{"compound": "Rb₂LiCrO₄", "space_group": "Fddd", "method": "r2SCAN+U", "Vzz at the O nucleus [×10²¹ V/m²]": -4.17, "quadrupole asymmetry parameter for oxygen": 0.89, "absolute value of the nuclear quadrupole coupling constant of oxygen [MHz]": 2.58, "highest O NQR frequency [MHz]": 0.694}
{"compound": "PuBr₂", "space_group": "P3̄m1", "method": "r2SCAN+rVV10", "ε1 at 633 nm": 1.8, "ε2 at 633 nm": 1.7}
{"compound": "CsRb₂Ge₂I₇", "space_group": "C2/m", "method": "r2SCAN+rVV10", "calculated lowest direct bandgap [eV]": 1.01, "calculated band gap with SOC [eV]": 0.91}
{"compound": "Li₂Ti₂NiPdGa₂", "space_group": "P4̄m2", "method": "DFT (r2SCAN)", "volume per atom [A^3/atom]": 13.3}
{"compound": "CaAu₉Bi₂", "space_group": "R3̄m", "method": "DFT (r2SCAN)", "mean net atomic charge of Ca from Bader analysis [e]": 1.54, "mean net atomic charge of Au from Bader analysis [e]": -0.28, "mean net atomic charge of Bi from Bader analysis [e]": 0.49}
{"compound": "Sr₂Zn₅Al₃", "space_group": "P4̄m2", "method": "DFT (r2SCAN)", "modulus of rigidity (G) [GPa]": 29.2, "modulus of elasticity in tension [GPa]": 74.8, "Poisson ratio (ν)": 0.28, "density ρ [g cm⁻³]": 4.67, "bulk modulus of elasticity [GPa]": 56.8, "universal anisotropy index (5G_V/GR + KV/KR − 6)": 0.47}
{"compound": "ZrTiFe₂", "space_group": "P4/mmm", "method": "DFT (r2SCAN)", "mean net atomic charge of Zr from Bader analysis [e]": 1.20, "mean net atomic charge of Ti from Bader analysis [e]": 1.17, "mean net atomic charge of Fe from Bader analysis [e]": -1.19}
{"compound": "Ba₈RhAu₂", "space_group": "C2/m", "method": "r2SCAN+rVV10", "volume per atom [A^3/atom]": 50.3}
{"compound": "CaPbTi2O6", "space_group": "Amm2", "method": "DFT (r2SCAN)", "Vzz at the Ti nucleus [×10²¹ V/m²]": 3.43, "quadrupole asymmetry parameter for titanium": 0.11, "absolute value of the nuclear quadrupole coupling constant of titanium [MHz]": 20.5, "highest Ti NQR frequency [MHz]": 4.38}
{"compound": "Mn₅Ti(PO₄)₆", "space_group": "P1", "method": "r2SCAN+U", "energy above the convex hull [meV/atom]": 37, "density ρ [g cm⁻³]": 3.38}
{"compound": "Na₃PuBr₇", "space_group": "Cm", "method": "r2SCAN+U", "largest sphere-integrated spin magnetisation [μ_B]": 4.03}
{"compound": "3R-tantalum carbosulfide", "space_group": "R3̄m", "method": "r2SCAN+rVV10", "modulus of rigidity (G) [GPa]": 47.2, "modulus of elasticity in tension [GPa]": 117, "Poisson ratio (ν)": 0.24, "density ρ [g cm⁻³]": 9.09, "bulk modulus of elasticity [GPa]": 50.5, "universal anisotropy index (5G_V/GR + KV/KR − 6)": 7.9}